[r2SCAN meta-GGA] In-Ga-Zn oxide (amorphous, 1:4:1 metal atomic ratio), Ga atom (bonded to 5 O; 3.21 Å from the defect) at an O vacancy holding two H (charge +2; as one H on metal and a hydroxyl; the missing O was bonded to 1 In, 1 Ga and 1 Zn; nearest metals Ga at 2.1 Å, Zn at 2.2 Å, In at 2.7 Å, Ga at 2.8 Å and Zn at 3.1 Å) (remark: not checked against measurements; a learned potential made the glass; without the cell's charged background, about 0.2 eV higher per unit of positive charge; with the core hole its sign may differ): initial-state Ga 1s core-level binding energy shift relative to the Ga average in the defect-free film = 0.03 eV, initial-state ΔBE(Ga 1s) vs. the same atom without the defect = 0.11 eV
[r2SCAN meta-GGA] amorphous ternary oxide containing gallium and zinc in a mole ratio of 2 to 1, Ga atom (bonded to 5 O; 3.95 Å from the defect) at interstitial H (charge +1; as a hydroxyl; nearest metals Zn at 2.4 Å, Ga at 2.4 Å, Ga at 2.5 Å, Zn at 2.6 Å and Ga at 2.7 Å) (remark: not checked against measurements; a learned potential made the glass; without the cell's charged background, about 0.2 eV higher per unit of positive charge; with the core hole its sign may differ): initial-state Ga 1s core-level binding energy shift relative to the Ga average in the defect-free film = 0.16 eV, initial-state ΔBE(Ga 1s) vs. the same atom without the defect = 0.08 eV
[r2SCAN meta-GGA] amorphous ternary oxide containing indium and gallium in a mole ratio of 1 to 2, Ga atom (neighbours O at 1.87, 1.92, 2.13 and 2.18 Å; H at 1.55 Å; nearest metal Ga at 2.87 Å; 1.55 Å from the defect) at an O vacancy holding one H (charge +1; as H on metal; the missing O was bonded to 2 In and 1 Ga; nearest metals Ga at 1.9 Å, In at 2.7 Å, Ga at 3.0 Å, Ga at 3.2 Å and In at 3.2 Å) (remark: not checked against measurements; a learned potential made the glass; without the cell's charged background, about 0.2 eV higher per unit of positive charge; with the core hole its sign may differ): initial-state Ga 1s core-level binding energy shift relative to the Ga average in the defect-free film = 0.24 eV, initial-state ΔBE(Ga 1s) vs. the same atom without the defect = -0.08 eV
[r2SCAN meta-GGA] In-Ga-Zn oxide (amorphous, 3:2:1 metal atomic ratio), Ga atom (neighbours O at 1.84, 1.87, 1.87 and 1.92 Å; nearest metal In at 3.17 Å; 2.46 Å from the defect) at interstitial H (charge +1; as a hydroxyl; nearest metals Zn at 2.4 Å, Ga at 2.5 Å, Zn at 2.5 Å, In at 2.9 Å and In at 3.1 Å) (remark: not checked against measurements; a learned potential made the glass; without the cell's charged background, about 0.2 eV higher per unit of positive charge; with the core hole its sign may differ): initial-state Ga 1s core-level binding energy shift relative to the Ga average in the defect-free film = 0.13 eV, initial-state ΔBE(Ga 1s) vs. the same atom without the defect = 0.67 eV